Computed values

cubic inverse perovskite Ba₃SnN by r²SCAN+rVV10 -> electronic DOS at the Fermi energy 1.14 per eV per atom
CrNb₂O₆ [P4₂/mnm, No. 136] by r²SCAN+U -> electron effective mass in the ab plane 1.3 mₑ, electron effective mass along c 13 mₑ
Zr₃Rh₄Ge₂Si₂ [Immm, No. 71] by r2SCAN meta-GGA -> formation energy from the elements -1.04 eV per atom
SrAgF4 [I41/a] by r2SCAN meta-GGA -> Vzz at the F nucleus 11.1 ×10²¹ V/m², EFG asymmetry parameter η at the F site 0.16